First-principles data

| Compound | Symmetry | observed | Theory | Remark | Magnetic moment [μB per atom] |
|---|---|---|---|---|---|
| rhombohedral chromic oxide | R-3c, rhombohedral | - | r2SCANh | in its own antiferromagnetic order | 0.00 |
| B2 zirconium cobalt | - | - | PBE+D3 | in its own antiferromagnetic order | 0.00 |
| scheelite-type lithium gadolinium tetrafluoride | - | - | DFT (LDA) | in its own antiferromagnetic order | 0.00 |
| cubic Laves phase GdFe2 | - | saturation moment per atom 1.18 μB (C15 Laves phase) | r2SCAN0 | - | 1.08 |